Simulation summary

## In₂AgAu in Pm
r2SCAN+SOC results
D(E) averaged from about 0.2 eV below to about 0.2 eV above E_F: 0.285 states/eV per atom
average electron speed at the Fermi level: 11.11 10⁵ m/s

## Zn₃Pt₂Sr in P6/mmm, +3.38% [112̄0]/[11̄00] shear strain
TM results
D(E) averaged from about 0.2 eV below to about 0.2 eV above E_F: 0.354 states/eV per atom
elastic strain energy: 3.049 meV per atom
shearing stress (τ): 1.618 GPa

## AgCuSc in I4mm
HSE06 hybrid DFT results
D(E) averaged from about 0.2 eV below to about 0.2 eV above E_F: 0.326 states/eV per atom
average electron speed at the Fermi level: 6.118 10⁵ m/s

## Sn₂InAg in P4/mmm, +6.75% [100]/[001] shear strain
GGA-PBEsol results
D(E) averaged from about 0.2 eV below to about 0.2 eV above E_F: 0.373 states/eV per atom
average electron speed at the Fermi level: 9.499 10⁵ m/s
shearing stress (τ): 0.814 GPa

## ScHf4Ti in Amm2
optB86b-vdW results
D(E) averaged from about 0.2 eV below to about 0.2 eV above E_F: 0.765 states/eV per atom

## Ir₂CoSi₆ in P3̄m1
TM results
D(E) averaged from about 0.2 eV below to about 0.2 eV above E_F: 0.329 states/eV per atom

## AgNiLa₂ in R3m
r2SCAN+rVV10 results
D(E) averaged from about 0.2 eV below to about 0.2 eV above E_F: 0.785 states/eV per atom
average electron speed at the Fermi level: 3.127 10⁵ m/s

## AlHg₃La in I4mm
DFT-LDA results
D(E) averaged from about 0.2 eV below to about 0.2 eV above E_F: 0.394 states/eV per atom

## ZnAgPdHf in F4̄3m
DFT-LDA results
D(E) averaged from about 0.2 eV below to about 0.2 eV above E_F: 0.627 states/eV per atom
average electron speed at the Fermi level: 4.719 10⁵ m/s

## Sn₃Ge₅ in Pmm2
GGA-PBEsol results
D(E) averaged from about 0.2 eV below to about 0.2 eV above E_F: 0.079 states/eV per atom

## SnAgY₂ in Fm3̄m
rev-vdW-DF2 results
D(E) averaged from about 0.2 eV below to about 0.2 eV above E_F: 0.937 states/eV per atom
average electron speed at the Fermi level: 2.437 10⁵ m/s

## AgTeF₆ in Fm3̄m
r2SCAN+rVV10 results
D(E) averaged from about 0.2 eV below to about 0.2 eV above E_F: 0.173 states/eV per atom

## VRh in Cmmm
MS2 results
D(E) averaged from about 0.2 eV below to about 0.2 eV above E_F: 0.573 states/eV per atom
average electron speed at the Fermi level: 3.135 10⁵ m/s

## Sc₃MgO in Pm3̄m
HSE12 results
D(E) averaged from about 0.2 eV below to about 0.2 eV above E_F: 0.396 states/eV per atom
G_H: 72.93 GPa
aggregate Young's modulus Y (VRH): 173.4 GPa
elastic constant C11: 166.8 GPa
elastic constant C12: 55.88 GPa
elastic constant C44: 87.59 GPa

## Zr₃SiO in Cmcm
rSCAN results
D(E) averaged from about 0.2 eV below to about 0.2 eV above E_F: 0.326 states/eV per atom

## VSi₂ (vanadium disilicide) in Fddd, (100) in-plane biaxial strain of -0.5%
HSE06 hybrid DFT results
D(E) averaged from about 0.2 eV below to about 0.2 eV above E_F: 0.259 states/eV per atom
elastic strain energy: 0.918 meV per atom
average of the two in-plane principal stresses (tension taken as positive): -2.362 GPa

## AuPtLa₂ in P4/mmm
GGA-PBEsol results
remark: doubtful
D(E) averaged from about 0.2 eV below to about 0.2 eV above E_F: 0.999 states/eV per atom
average electron speed at the Fermi level: 4.157 10⁵ m/s

## PtErSb in F4̄3m
SOGGA11 results
D(E) averaged from about 0.2 eV below to about 0.2 eV above E_F: 2.685 states/eV per atom
average electron speed at the Fermi level: 0.671 10⁵ m/s
DOS spin polarization near E_F: -91.90 %
largest local magnetic moment (spin contribution): 2.655 Bohr magnetons

## RuMoSi in I4mm
GGA-PBEsol results
D(E) averaged from about 0.2 eV below to about 0.2 eV above E_F: 0.588 states/eV per atom
average electron speed at the Fermi level: 3.835 10⁵ m/s
G_H: 127.0 GPa
aggregate Young's modulus Y (VRH): 330.4 GPa
elastic constant C11: 442.4 GPa
elastic constant C12: 193.1 GPa

## CuPdYMg in F4̄3m
DFT-LDA results
D(E) averaged from about 0.2 eV below to about 0.2 eV above E_F: 0.582 states/eV per atom
average electron speed at the Fermi level: 6.106 10⁵ m/s
G_H: 23.92 GPa
aggregate Young's modulus Y (VRH): 66.35 GPa
elastic constant C11: 131.7 GPa
elastic constant C12: 80.75 GPa

## Sc2Ru3Al in Cmmm
HSE12s results
D(E) averaged from about 0.2 eV below to about 0.2 eV above E_F: 0.482 states/eV per atom

## niobium germanium carbide MAX phase
MS-PBEl results
D(E) averaged from about 0.2 eV below to about 0.2 eV above E_F: 0.362 states/eV per atom

## Cu₆BSn₂ in Fm3̄m
GGA-PBEsol results
remark: doubtful
D(E) averaged from about 0.2 eV below to about 0.2 eV above E_F: 0.344 states/eV per atom

## Ag₃Si in Pmm2
r2SCAN meta-GGA results
D(E) averaged from about 0.2 eV below to about 0.2 eV above E_F: 0.268 states/eV per atom
average electron speed at the Fermi level: 10.01 10⁵ m/s